DFT results

| Formula | Space group | Theory | Result |
|---|---|---|---|
| Cr₃Pt₃Te₄ | Cmmm | r2SCAN | K_0 57 GPa |
| ZrHf₂FeN₅ | Cm | r2SCAN | mass density 8.95 g/cm^3; signed distance to the hull of all other phases (positive above) 28 meV/atom; energy of cohesion 6.67 eV atom⁻¹; D(E_F) 0.05 per eV per atom |
| SnBiBaF₇ | P4mm | r2SCAN | calculated direct band gap 3.04 eV |
| MgCu4Sb | F-43m | r2SCAN | K_0 108 GPa |
| MoHf₅N₆ | C2/m | PBEsol+DMFT at 600 K, paramagnetic | DFT+DMFT mass enhancement factor 1.03; Sommerfeld coefficient γ per formula unit from DMFT 12.6 mJ/(mol K²); DMFT local moment μ_loc (instantaneous) 1.58 μB; DMFT persistent local moment 0.10 μB; charge gap of the paramagnetic DMFT solution 0.0 eV |
| Bi₂OS₂ | P4/nmm | vdW-DF3-opt2 | ΔH_f -0.77 eV atom⁻¹ |
| LiNaS | P4/nmm | r2SCAN+rVV10 | V/N 18.8 Å³/atom |
| MoCu₃O₆ | P-1 | r2SCAN | V/N 11.9 Å³/atom |